{"formula": "YFeInO4", "sg": "Cm", "xc": "r2SCAN+U", "crystallographic density D_x [g/cm3]": 5.57, "energy above the lowest-energy combination of other phases [meV/atom]": 71}
{"formula": "Fr3KPt2BiSb3", "sg": "Pmn2_1", "case": "(021) facet", "xc": "r2SCAN+rVV10", "remark": "may be polar", "E_surf [J/m2]": 0.33}
{"formula": "FeOs", "sg": "P4/nmm", "xc": "r2SCAN with spin-orbit coupling in second variation", "orbital magnetic moment of the most magnetic atom (r2SCAN) [μB]": 0.090}
{"formula": "Ni2FeF7", "sg": "P2_1", "xc": "r2SCAN+U", "formation enthalpy [eV/atom]": -2.38}